## NiAs-type IrSn [P63/mmc]
GAM results
electronic DOS in a window of about ±0.2 eV centered on the Fermi energy: 0.402 states/eV per atom
mean Fermi speed: 7.579 10⁵ m/s

## NbTa2W3 [P4/mmm]
AM05 results
electronic DOS in a window of about ±0.2 eV centered on the Fermi energy: 0.743 states/eV per atom

## MgSc3N [Pm-3m]
DFT-LDA results
electronic DOS in a window of about ±0.2 eV centered on the Fermi energy: 1.200 states/eV per atom

## Ta2GaC MAX phase [P63/mmc], -1.2% biaxial strain in the (0001) plane
HISS+SOC results
electronic DOS in a window of about ±0.2 eV centered on the Fermi energy: 0.312 states/eV per atom
strain-induced change in total energy: 4.632 meV per atom
mean in-plane stress (negative in compression): -4.589 GPa

## BaRu2C2 [I4/mmm]
DFT (PBEsol) results
electronic DOS in a window of about ±0.2 eV centered on the Fermi energy: 0.459 states/eV per atom
G_VRH: 55.55 GPa
polycrystalline Young's modulus (Hill): 143.7 GPa
c11: 250.9 GPa
c12: 122.7 GPa
c13: 56.36 GPa

## InAl3N3As [R3m], +0.75% isotropic strain within the (0001) plane
SCAN results
electronic DOS in a window of about ±0.2 eV centered on the Fermi energy: 0.103 states/eV per atom

## TiIr [Cmmm], -0.75% isotropic strain within the (001) plane
DFT-LDA results
electronic DOS in a window of about ±0.2 eV centered on the Fermi energy: 0.793 states/eV per atom
mean Fermi speed: 3.671 10⁵ m/s

## PdAuAgIn [I-4m2], -3.6% isotropic strain within the (100) plane
DFT (PBEsol) results
electronic DOS in a window of about ±0.2 eV centered on the Fermi energy: 0.361 states/eV per atom
mean Fermi speed: 9.636 10⁵ m/s
strain-induced change in total energy: 17.72 meV per atom
mean in-plane stress (negative in compression): -5.588 GPa

## V3Cu2 [I4/mmm], at 3 gigapascals
AM05 results
electronic DOS in a window of about ±0.2 eV centered on the Fermi energy: 0.719 states/eV per atom

## Mg3TaRh4 [R-3m]
DFT-LDA results
electronic DOS in a window of about ±0.2 eV centered on the Fermi energy: 0.276 states/eV per atom

## Cu3Al [I4/mmm]
AM05 results
electronic DOS in a window of about ±0.2 eV centered on the Fermi energy: 0.309 states/eV per atom
mean Fermi speed: 9.714 10⁵ m/s

## LaGe5 [Immm]
vdW-DF3-opt1 results
electronic DOS in a window of about ±0.2 eV centered on the Fermi energy: 0.431 states/eV per atom

## Mo6AlGe [Pm-3]
r²SCAN+SOC results
electronic DOS in a window of about ±0.2 eV centered on the Fermi energy: 0.461 states/eV per atom

## hexagonal TiB2, +1.2% isotropic strain within the (10-10) plane
HSE06 hybrid DFT results
electronic DOS in a window of about ±0.2 eV centered on the Fermi energy: 0.103 states/eV per atom
strain-induced change in total energy: 5.005 meV per atom
mean in-plane stress (negative in compression): 7.781 GPa

## Al2B3P4N [R3m]
r2SCAN meta-GGA results
electronic DOS in a window of about ±0.2 eV centered on the Fermi energy: 0.052 states/eV per atom

## ScZrRuPt [F-43m], +2% biaxial strain in the (001) plane, other dimensions held
HSE06 hybrid DFT results
electronic DOS in a window of about ±0.2 eV centered on the Fermi energy: 0.594 states/eV per atom
mean Fermi speed: 5.124 10⁵ m/s
strain-induced change in total energy: 13.08 meV per atom
mean in-plane stress (negative in compression): 5.953 GPa